Simulation summary

formula, symmetry, method, ΔHf [eV per atom]
V2Ga4O11, P2_1/c, r2SCAN meta-GGA, -2.17
BF12SOClC2, P1, r2SCAN+D4, -2.03
BeAsP, P4_12_12, HSE06 hybrid DFT, -0.30
FeNi2S3, C222_1, r2SCAN meta-GGA, -0.46
TiNbO5H, Pnma, HSE06+D3, -2.53
V2TiCr2O10, P-1, r2SCAN+U, -2.52
CdMn7In16O32, Cm, r2SCAN+U, -1.92
ErHgSn, P63mc, r2SCAN meta-GGA, -0.45